[AM05] cubic BiSnBa2O6 in Fm-3m, neutral missing Ba atom, 40 atoms per supercell, pure elements as reference (remark: doubtful: it includes the strain energy of another functional's geometry): E_f = 6.39 eV
[r²SCAN+D3(BJ)] triclinic CuPd2CaSrGe3 in P1 (remark: doubtful: it includes the strain energy of another functional's geometry): formation energy = -0.64 eV/atom
[LDA+SOC] hexagonal CuUGe in P-6m2, (11-20)-oriented surface, 4.1 Å slab (remark: doubtful: differences from other cells or methods may come from unequal k-meshes, smearings or other settings): net magnetization = 0.56 μB per atom
[r2SCAN] orthorhombic Ga3AgCa2Ge4 in C222: DOS within ~0.4 eV of EF = 0.273 states/eV per atom
[revPBE0] SrCaSe2S2 in Pnc2: calculated band-gap energy = 2.56 eV
[r2SCAN] hexagonal Ti4N2PSb in P-6m2, neutral Sb antisite on the P site, supercell of 32 atoms: average outward breathing displacement of the defect's nearest neighbours = 0.135 Å, maximum host-atom displacement = 0.141 Å
[PBEsol] cubic Fe4MnGe3 in Im-3m: net magnetization = 0.38 μB per atom
[N12] hexagonal In2Rh in P-62m: DOS within ~0.2 eV of EF = 0.316 states/eV per atom
[LDA] TaAu5, (10-10) film, about 13 Å thick ({11-20} on the underlying hexagonal axes): calculated band-gap energy = 0.00 eV
[HSE06] NbNi2, (001) film, about 11 Å thick (on the ordered crystal's own axes), with Ti for the outermost Nb: calculated band-gap energy = 0.00 eV
[r2SCAN] cubic Mg4Co in Pm-3m: K0 = 45 GPa
[WC] L12 Pd3Fe: DOS within ~0.4 eV of EF = 0.990 states/eV per atom, spin polarisation near the Fermi level = -49.93 %, highest spin moment of any atom = 3.328 Bohr magnetons; vs measured: ordered moment = 2.86 μB (Cu3Au type, for Fe)
[HSE06] monoclinic AlGa3P2Sb2 in C2, Se incorporated on the P sublattice, 1 in every 8 substituted (remark: doubtful): substitutional energy = 0.78 eV
[r²SCAN+SOC] monoclinic WTa2Zr2C5 in C2/m, (100)-oriented surface, 4.6 Å slab: workfunction = 4.73 eV
[PET-OMAD-S (machine-learned potential)] monoclinic Ga3InP3Sb in Cm: V/N = 23.4 Å³/atom
[LDA] monoclinic CaP4 in P2_1/c, (010)-oriented surface, 7.7 Å slab: CBM depth below vacuum = 3.70 eV